Computed values

| crystal | symmetry | case | functional | longest center-to-vertex distance in the Si coordination polyhedron [angstrom] |
|---|---|---|---|---|
| ordered Sn0.25Ge0.25Si0.5O2 | C2 | +0.8% [100] uniaxial strain | r2SCAN meta-GGA | 1.627 |